Compound; Space group; System; Theory; Remark; Result
Cr2AlN; No. 194; -; DFT (PBEsol); -; volume 10.7 Å³ per atom
Zn2Si2SbPAs2; No. 5; -; r2SCAN meta-GGA; -; electron effective mass 0.20 m0
Li14Mn2O9; No. 147; +3% biaxial strain parallel to (0001), zero out-of-plane strain; HISS; -; magnetic moment per atom 0.40 μ_B/atom
ZnInGaSe3Te; No. 1; -; DFT (PBEsol); -; volume 26.9 Å³ per atom
Au2ZnO4; No. 88; -; DFT (PBEsol); -; ΔEf -0.42 eV atom⁻¹
NaGe6; Cmcm; -; DFT (PBEsol); -; volume 22.1 Å³ per atom
PtFe15; No. 221; -; DFT (PBEsol); -; "cell parameter a 5.658 Å; mass per unit volume 9.470 g/cc; average nearest-neighbor distance 2.421 Å; min. Pt–1NN distance 2.507 Å; longest Pt bond length in the first coordination shell 2.829 Å"
RbBaP; No. 216; -; HSE06+BSE; -; lowest direct exciton binding energy 0.370 eV
La3RhSe2; I4/mmm; -; PET-OMat-S (machine-learned potential); -; "elastic stiffness constant C44 22.28 GPa; Poisson's ratio (Voigt–Reuss–Hill average) 0.306; longitudinal acoustic velocity (polycrystalline average) 3.899 km/s; polycrystalline transverse sound velocity 2.061 km/s; Debye temperature from elastic constants 225.7 K"
MnS; No. 36; -; LAK; -; magnetic moment per atom 0.00 μ_B/atom
In2Se3S2; Cm; -; r²SCAN+D3(BJ); -; "cell parameter a 12.53 Å; lattice parameter b 3.826 Å; c lattice constant 9.081 Å; mass per unit volume 4.870 g/cc; average nearest-neighbor distance 2.542 Å; angle β between the conventional lattice vectors a and c 123.8 deg"
Ag2CuSnS4; I-42m; -; r²SCAN+D3(BJ); -; D(E) averaged from about 0.2 eV below to about 0.2 eV above EF 0.613 states/eV per atom
PbNb2O6; Pmma; -; DFT (PBEsol); -; "hole effective mass (harmonic mean over directions) 1.353 m0; median energy of optical excitations 5.118 eV"
NiCu6; R-3m; -; DFT (PBEsol); -; volume 11.2 Å³ per atom
Sc5Sb; No. 65; -; MACE-MPA-0 (machine-learned potential); -; "polycrystalline shear modulus in the Voigt-Reuss-Hill approximation 29.81 GPa; Young's modulus (Voigt–Reuss–Hill average) 76.28 GPa; Poisson's ratio (Voigt–Reuss–Hill average) 0.279; longitudinal acoustic velocity (polycrystalline average) 4.872 km/s; polycrystalline transverse sound velocity 2.696 km/s; Debye temperature from elastic constants 312.7 K"
Cs2Hg2Te3; C2/m; -; EV93; -; hole effective mass (harmonic mean over directions) 0.561 m0
BaCa2Ag2Ga2; No. 166; -; vdW-DF; doubtful: it relaxed to a cell whose proportions differ from the given one's by over 8%; ΔEf -0.41 eV atom⁻¹
PbTiAs2O8; P-3; -; r2SCAN meta-GGA; -; ΔEf -1.87 eV atom⁻¹
FeSi2; No. 225; sheared by +3% between the [110] and [001] axes; PET-OMat-S (machine-learned potential); -; "energy difference ΔE with respect to the unstrained lattice 2.332 meV/atom; τ 1.908 GPa"
LiAsO2; No. 129; -; rev-vdW-DF2; -; volume 11.1 Å³ per atom
Na2NiH4; No. 139; -; r2SCAN meta-GGA; doubtful; "polycrystalline transverse sound velocity 3.381 km/s; Debye temperature from elastic constants 523.7 K"
Lu2S3; No. 62; -; PET-OMAD-S+D3(BJ) (machine-learned potential); -; volume 18.8 Å³ per atom
C7H8O2Te; No. 2; at 2 GPa; r²SCAN+D3(BJ); doubtful: two programs disagree under rVV10; hole effective mass (harmonic mean over directions) 1.589 m0
ZrNiSi3; No. 65; at 6 GPa; MS0; -; D(E) averaged from about 0.2 eV below to about 0.2 eV above EF 0.202 states/eV per atom
Mg2LaTaO6; No. 148; +3% axial strain along [11-20] at fixed cross-section; DD-RSH-CAM; -; theoretical VBM–CBM gap 6.86 eV
Ga4TaNb3O16; No. 5; -2.4% [001] uniaxial strain; PET-OMat-S+D3(BJ) (machine-learned potential); -; "energy difference ΔE with respect to the unstrained lattice 5.105 meV/atom; stress along the uniaxial loading direction (positive for tension) -6.221 GPa"
Zn3STe2; No. 156; +1% axial strain along [1-100] at fixed cross-section; HSE06 hybrid DFT; -; "theoretical smallest valence-to-conduction band gap at the same k-point 1.184 eV; hole effective mass (harmonic mean over directions) 0.334 m0; energy difference ΔE with respect to the unstrained lattice 0.561 meV/atom; stress along the uniaxial loading direction (positive for tension) 0.858 GPa"
Ti2TaSn; No. 131; -; r²SCAN+SOC; -; D(E) averaged from about 0.2 eV below to about 0.2 eV above EF 1.512 states/eV per atom
Zr2HfS2Se4; No. 156; -0.75% isotropic strain within the (0001) plane; rev-vdW-DF2; -; volume 23.8 Å³ per atom
InGaAl3Sb5; No. 8; -; PET-OMat-S+D3(BJ) (machine-learned potential); without LO-TO splitting; highest Γ-point phonon frequency 322 cm⁻¹
Co4PtSi5; No. 83; -; PBEsol+SOC; -; "D(E) averaged from about 0.2 eV below to about 0.2 eV above EF 0.668 states/eV per atom; maximum spin magnetic moment on a single atom 0.291 μB; magnitude of the largest atomic orbital magnetic moment 0.005 μB"
cubic K3ScF6; Fm-3m; -; r2SCAN meta-GGA; -; median energy of optical excitations 15.08 eV